Calculated properties

At the r2SCAN molecular dynamics level, the recoil ejection of H from the surface of initially adsorbate-free Mo(110) slab with H added at an areal density of 7.2 nm⁻² (PKA: outermost H with 3 H–Mo bonds to the surface, E_PKA = 3.318 eV, direction: outward normal, cell: 0.84 nm², temperature: 0 K, one trajectory) shows a site-projected magnetic moment of the H (atomic spheres) at 2.19 fs of 0.00 μB, a site-projected magnetic moment of the H (atomic spheres) at 4.73 fs of 0.00 μB, a site-projected magnetic moment of the H (atomic spheres) at 7.45 fs of 0.00 μB, a site-projected magnetic moment of the H (atomic spheres) at 12.22 fs of 0.31 μB and a site-projected magnetic moment of the H (atomic spheres) at 19.29 fs of 0.35 μB. According to r2SCAN+rVV10, the band of the Si-N stretch of NH2 bonded to Si (2 modes per cell) at the reacting site before the step N-HfCl(NH2)2* + NH3 → N-Hf(NH2)3* + HCl (earlier: HfCl4 binds at N-H and loses Cl as HCl, then NH3 replaces the grafted group's Cl with NH2, releasing HCl (twice)) on β-Si3N4(0001) with 6.0 NH2/nm² and 6.0 NH/nm² (computational cell 1.5 nm² in area) has a mean length of the bonds involved in the stretch of 1.732 angstrom and a k_∥ (Cartesian, interatomic, along the bond) of 19.3 eV/Å². According to DD-r2SCAN, C on O's site next to La on Hf's site in monoclinic HfO2 in P21/c (on the O site with 3 Hf neighbours at a mean 2.08 Å, net spin 1 μB at charge +2 and 2 μB at charge +1, in a metastable form at charge +1) (remark: it has rearranged away from the named sites; one charge is never the lowest (negative U)) has a mass-weighted structural difference ΔQ = (Σ m_i ΔR_i²)^½ between charge states +2 and +1 of 2.88 amu^½ Å and a ΔR_max between charge states +2 and +1 of 0.19 angstrom. At the optB86b-vdW on r2SCAN geometries level, substitutional silver on the nitrogen site in tetragonal Nb4N3 in I4/mmm, #139 (most favorable crystallographically distinct site) (remark: not checked against measurements) shows a dissolution energy of Ag with bulk Ag and N2 as reference states of 8.52 eV. According to r²SCAN, an In atom (bonded to 5 O; 3.41 Å from the defect) at an O vacancy (charge +2; the missing O was bonded to 3 In; nearest metals In at 2.2 Å, In at 2.4 Å, In at 2.7 Å, Zn at 2.9 Å and In at 3.4 Å) in amorphous In-Zn oxide (In:Zn = 5:1) (remark: not checked against measurements; a learned potential made the glass; without the cell's charged background, about 0.2 eV higher per unit of positive charge; with the core hole its sign may differ) has an initial-state contribution to the In 1s binding energy shift from the average over In atoms in the defect-free film of 0.33 eV and an initial-state In 1s core-level shift (CLS) from the same atom's binding energy in the pristine structure of 0.06 eV. According to r²SCAN, a rhodium atom occupying a tungsten lattice site (Rh_W) in WC in P-6m2, hexagonal (remark: not checked against measurements) has a heat of solution of rhodium (references: bulk Rh and bulk W) of 2.18 eV. According to RPBE//r2SCAN+rVV10, the ligand transfer F* + GaCl3 → Cl* + GaFCl2, which hands Cl to a top Al atom (originally bonded to 2 O and 2 F) on fluorinated α-Al2O3(0001), with 10.2 F per nm² (1.37 nm² cell) (remark: not checked against measurements; the starting site has a lower form) has an adsorption energy of the reactant in the initial state, negative when bound of -0.14 eV, an energy of the separated products relative to the separated reactants of 0.59 eV, a ΔE_rxn (separated reactants → adsorbed products, before desorption) of 0.45 eV and a ΔE_des of the gaseous product of 0.14 eV. At the rev-vdW-DF2//r2SCAN+rVV10 level, the reaction O-Sn(tBu)(NMe2)2* + H2O → O-Sn(tBu)(NMe2)(OH)* + HNMe2 (co-reactant's ligand exchange; following O-H* + Sn(tBu)(NMe2)3 → O-Sn(tBu)(NMe2)2* + HNMe2; the grafted Sn is bonded to one O and one OH of the surface) on hydroxylated (010) surface of β-Ga2O3 with terminal and bridging OH densities of 5.8 and 5.8 nm⁻², respectively (slab model with a 1.37 nm² lateral cell) (remark: r2SCAN+rVV10 missed its lab check on barriers; a higher saddle may lie on the way; a lower path may exist; the barrier may be largely the molecule's release from another site) shows an activation energy with respect to the adsorbed reactant of 0.87 eV, a ΔE_TS with reactants at infinite separation as reference of 0.19 eV and an activation energy of the reverse reaction starting from the adsorbed products of 0.33 eV. At the rev-vdW-DF2 level, SiF4/PtSi(011) (b < a < c setting, Si-terminated) with 10.1 Si/nm² preadsorbed (slab area 1.58 × 10⁻¹⁴ cm² per cell) shows an adsorbate net charge from Bader charge analysis of -0.06 e, a ΔΦ_ads of 0.02 eV and a highest unscaled harmonic adsorbate frequency ω_max of 982 cm⁻¹. According to HSE06 on r2SCAN geometries (VASP), Cu on Cd's site at the I2 stacking fault on (0001) in CdSe in P63mc (charge -1) (remark: not checked against measurements; uncertain by about 0.01 eV from the potential step across the fault) has a dopant segregation energy at the site closest to the fault plane, taken from the side of the polar fault with the lower dopant energy, negative values meaning segregation is favored of 0.007 eV and a dopant segregation energy at the most favorable site near the fault, taken from the side of the polar fault with the lower dopant energy, negative values meaning segregation is favored of 0.003 eV. At the rev-vdW-DF2 level, an ordered monolayer of the amine C4H11N (R-NH2 → RNH2*, R = butyl) on bare Au(111) (remark: this kind of calculation missed its lab check; without the herringbone reconstruction; at one density or more, not every molecule is bonded to the surface) shows a surface density that minimises the energy per adsorbed molecule (3.92, 4.58 and 5.49 compared) of 3.92 molecules/nm². According to harmonic transition-state theory on rev-vdW-DF2, the dissociation of adsorbed BH3 into adsorbed BH2 and H on F-precovered Ru(0001) (11.8 F atoms per nm²) (slab area 1.02 × 10⁻¹⁴ cm² per cell) (remark: this method missed its lab check on clean surfaces' barriers; the barrier may be too high, as the path starts above the reactants' lowest state) has a lg(k_rev/s⁻¹) at 300 °C, site-normalised, unit coverages of 5.3.